First-principles data

| compound | symmetry | method | variation of reflectance R with polarisation at 1064 nm [points] |
|---|---|---|---|
| AgCuZnAlSe4 | I-4 | r2SCAN+rVV10 | 46 |
| Na3SnBi2 intermetallic | Imma | r2SCAN+rVV10 | 16 |